Crystal  Symmetry  Theory  Result
In2PAs  P3m1  PBE+D3  formation energy -0.25 eV per atom
MnHgTe2  Cm  DFT (PBEsol)  net magnetic moment 0.00 μB per atom